Cs₂SiP₂ (Ibam, no. 72) / ensemble Monte Carlo (on r2SCAN's valleys corrected by HSE06) (remark: with couplings borrowed from higher states, still rising where the simulation ends) / electron peak velocity v_peak 0.60 10⁷ cm/s
YAlSe₃ (Pm, no. 6) / ensemble Monte Carlo (on r2SCAN's valleys corrected by HSE06) (remark: still rising where the simulation ends) / electron peak velocity v_peak 1.07 10⁷ cm/s